a-HfO2 slab with 6.7 surface OH per nm², reaction C8H18O3P* + H2O → OctPO3H2 + OH* at a full inhibitor layer of octylphosphonic acid (bound by OctPO3H2 + OH* → PC8H17O3* + H* + H2O; 5.0 per nm²), A = 1.19 nm², P = 10 Pa / transition-state theory on r²SCAN+rVV10 (remark: this method missed its lab check on layers' densities and losses; one patch of a glass that a learned potential made; other bonds change too; with estimated vibrations) / E_a for desorption of the gaseous product (Arrhenius, 250 °C) 1.31 eV / log10 of the pre-exponential factor for product desorption in s⁻¹ at 250 °C 22.3 / decadic logarithm of the rate constant for release of the gaseous product from the surface in s⁻¹ at 250 °C 9.7